Task: estimate the HSE06 ΔSCF on r2SCAN+rVV10 geometries result for a surface Ga atom (bonded to 4 O, and to N of the adsorbate; 1.0 Å below the adsorbate-free surface's top heavy atom) beside the adsorbed product of the step O-Zr(NMe2)3* + H2O → O-Zr(NMe2)2(OH)* + HNMe2 (earlier: Zr(NMe2)4 binds at O-H and loses NMe2 as HNMe2) on amorphous InGaZnO4 bearing 6.9 OH groups per square nanometer (adsorbate coverage of 0.86 per nm²) (remark: its lab check passed, but had no case like this; one small patch, and a learned potential made the glass; the surface is metastable, as it has a lower form; the product may have lower forms).
Answer: ΔE_B(Ga 2p3/2) relative to the substrate line 0.09 eV

Task: estimate the rev-vdW-DF2 result for a bilayer of GaSe-type In2SSe (Se-In-In-S from the bottom) on GaSe-type In2SSe (S-In-In-Se from the bottom) sliding from AbbA BaaB to AbbA CbbC stacking (stacking order: bottom → top, anions: uppercase) (remark: not checked against measurements; sensitive to the choice of valence shells).
Answer: interlayer binding energy (in AbbA CbbC stacking) 16.13 meV/Å², sliding barrier out of AbbA CbbC stacking 19.08 meV per unit cell, sliding barrier per area (out of AbbA CbbC stacking) 1.407 meV/Å², sliding barrier per unit cell out of AbbA BaaB stacking 15.21 meV per unit cell and peak interlayer shear stress (out of AbbA CbbC stacking) 315 MPa

Q: What does HSE give for Sc on Al's site in α-Al2O3 (space group R-3c) (in its lowest form at each charge) (remark: not checked against measurements)?
A: The lowest eigenvalue of the elastic dipole tensor in charge state 0 (positive for lattice expansion) is 10.6 eV, the intermediate principal elastic dipole component, charge 0 (sign convention: positive = expansive) is 13.5 eV and the maximum eigenvalue of the elastic dipole tensor P_ij for q = 0 (positive = expansive) is 13.5 eV.

Q: What does harmonic transition-state theory on optB88-vdW//rev-vdW-DF2 give for Si2H6* → SiH3SiH2* + H* on Ru(0001) already carrying 11.8 × 10¹⁴ F adatoms/cm² (A = 1.02 nm²) (remark: the same calculation in rev-vdW-DF2 missed its lab check on clean surfaces' barriers; it may split as it lands; the barrier may be too high, as the path starts above the reactants' lowest state; an earlier saddle may be higher)?
A: The log10(k_f/s⁻¹) at 200 °C is 6.0, the log10(k_f/s⁻¹) at 300 °C is 7.4 and the log10(k_f/s⁻¹) at 400 °C is 8.4.